## the gas-phase protolysis PtHCl(CO)2 + H2 → PtH2(CO)2 + HCl
transition-state theory with Eckart tunneling on ωB97M-V//ωB97X-D3(BJ) results
remark: this method missed its lab check on rates
log10 of the reaction probability per collision (100 °C, high-pressure limit): -21.3
log10 of the reaction probability per collision (200 °C, high-pressure limit): -17.5
log10 of the reaction probability per collision (300 °C, high-pressure limit): -15.0
log10 of the reaction probability per collision (400 °C, high-pressure limit): -13.3

## the gas-phase protolysis Al(CH3CH(CH3)O)(CH3)F + HF → Al(CH3CH(CH3)O)F2 + CH4
transition-state theory with Eckart tunneling on ωB97M-V//ωB97X-D3(BJ) results
remark: this method missed its lab check on rates; overstated, as the saddle lies below the reactants
log10 of the reaction probability per collision (100 °C, high-pressure limit): -2.2
log10 of the reaction probability per collision (200 °C, high-pressure limit): -2.6
log10 of the reaction probability per collision (300 °C, high-pressure limit): -2.8
log10 of the reaction probability per collision (400 °C, high-pressure limit): -3.0

## vapor-phase conversion of Al(CH3)2Cl and GeH4 into AlH(CH3)Cl and GeH3CH3 by exchange of ligands
transition-state theory with Eckart tunneling on ωB97M-V//ωB97X-D3(BJ) results
remark: not checked against measurements
log10 of the reaction probability per collision (100 °C, high-pressure limit): -22.1
log10 of the reaction probability per collision (200 °C, high-pressure limit): -18.4
log10 of the reaction probability per collision (300 °C, high-pressure limit): -16.0
log10 of the reaction probability per collision (400 °C, high-pressure limit): -14.2

## ligand exchange Rh(acac)(COD) + SiCl4 → Rh(COD)Cl + SiCl3OC(CH3)(CHC(CH3)(O)) in the gas phase, acac: acetylacetonate, cod: 1,5-cyclooctadiene
transition-state theory with Eckart tunneling on ωB97M-V//ωB97X-D3(BJ) results
remark: not checked against measurements
log10 of the reaction probability per collision (100 °C, high-pressure limit): -11.5
log10 of the reaction probability per collision (200 °C, high-pressure limit): -10.4
log10 of the reaction probability per collision (300 °C, high-pressure limit): -9.7
log10 of the reaction probability per collision (400 °C, high-pressure limit): -9.2

## gas-phase oxidative addition Rh(C2H4)2(acac) + N2H4 → Rh(C2H4)2(acac)(NH2)2, acac: acetylacetonate
transition-state theory with Eckart tunneling on ωB97M-V//ωB97X-D3(BJ) results
remark: this method missed its lab check on rates; spin-contaminated; may be far slower at low pressure
log10 of the reaction probability per collision (100 °C, high-pressure limit): -34.7
log10 of the reaction probability per collision (200 °C, high-pressure limit): -28.5
log10 of the reaction probability per collision (300 °C, high-pressure limit): -24.3
log10 of the reaction probability per collision (400 °C, high-pressure limit): -21.4

## the gas-phase protolysis Ti(N(CH3)2)3Cp + HCOOH → Ti(N(CH3)2)2(HCOO)Cp + HN(CH3)2
transition-state theory with Eckart tunneling on ωB97M-V//ωB97X-D3(BJ) results
remark: this method missed its lab check on rates; a lower saddle may exist; overstated, as the saddle lies below the reactants
log10 of the reaction probability per collision (100 °C, high-pressure limit): -0.3
log10 of the reaction probability per collision (200 °C, high-pressure limit): -1.5
log10 of the reaction probability per collision (300 °C, high-pressure limit): -2.5
log10 of the reaction probability per collision (400 °C, high-pressure limit): -3.1

## gas-phase ligand exchange SiHCl3 + Si(CH3)3(N(CH3)2) → SiHCl2N(CH3)2 + SiCl(CH3)3
transition-state theory with Eckart tunneling on ωB97M-V//ωB97X-D3(BJ) results
remark: not checked against measurements; part of the path wasn't followed, so the barrier may be higher
log10 of the reaction probability per collision (100 °C, high-pressure limit): -20.1
log10 of the reaction probability per collision (200 °C, high-pressure limit): -17.5
log10 of the reaction probability per collision (300 °C, high-pressure limit): -15.7
log10 of the reaction probability per collision (400 °C, high-pressure limit): -14.5

## protonolysis reaction MoBr4(g) + HCl(g) → MoBr3Cl(g) + HBr(g)
transition-state theory with Eckart tunneling on ωB97M-V//ωB97X-D3(BJ) results
remark: this method missed its lab check on rates; part of the path wasn't followed, so the barrier may be higher
log10 of the reaction probability per collision (100 °C, high-pressure limit): -11.7
log10 of the reaction probability per collision (200 °C, high-pressure limit): -9.9
log10 of the reaction probability per collision (300 °C, high-pressure limit): -8.6
log10 of the reaction probability per collision (400 °C, high-pressure limit): -7.7